crystal	functional	remark	result
a-Al$_{0.65}$Ta$_{0.35}$O$_{1.85}$	r2SCAN+rVV10	a learned potential made the glass	electronic dielectric constant 3.33; static dielectric constant 10.7
a-Nb$_{0.65}$La$_{0.18}$Bi$_{0.12}$Si$_{0.05}$O$_{2.17}$	r2SCAN+rVV10	a learned potential made the glass	harmonic heat capacity (500 K) 0.478 J/(g K); harmonic heat capacity (600 K) 0.494 J/(g K)
a-Al$_{0.47}$Sr$_{0.19}$Hf$_{0.18}$La$_{0.16}$O$_{1.49}$	r2SCAN with HSE06's shift	a learned potential made the glass	calculated Tauc gap 5.760 eV; refractive index at 633 nm 1.834
a-Se$_{0.42}$As$_{0.34}$Ga$_{0.24}$	r2SCAN+rVV10	a learned potential made the glass; this method failed its lab check; its conductivities tend to be low	Allen-Feldman thermal conductivity (600 K) 0.199 W/(m K)
a-Al$_{0.7}$Si$_{0.22}$Ti$_{0.08}$O$_{1.65}$	r2SCAN+rVV10	a learned potential made the glass	mean Born charge (Al) 2.83 e; mean Born charge (O) -1.83 e; mean Born charge (Si) 3.26 e; mean Born charge (Ti) 3.86 e
a-Zr$_{0.54}$La$_{0.46}$O$_{1.77}$	r2SCAN+rVV10	a learned potential made the glass; this method failed its lab check; its conductivities tend to be low	Allen-Feldman thermal conductivity (600 K) 0.940 W/(m K)
amorphous Al71Ca29 oxynitride with 35% N	r2SCAN with HSE06's shift	a learned potential made the glass	calculated Tauc gap 4.138 eV; refractive index at 633 nm 1.848
amorphous silicon aluminum lanthanum oxynitride (Si$_{0.41}$Al$_{0.3}$La$_{0.29}$O$_{0.999}$N$_{0.47}$)	r2SCAN+rVV10	a learned potential made the glass	harmonic heat capacity (100 K) 0.188 J/(g K); harmonic heat capacity (150 K) 0.288 J/(g K); harmonic heat capacity (200 K) 0.371 J/(g K); harmonic heat capacity (250 K) 0.439 J/(g K); harmonic heat capacity (300 K) 0.493 J/(g K); harmonic heat capacity (400 K) 0.571 J/(g K)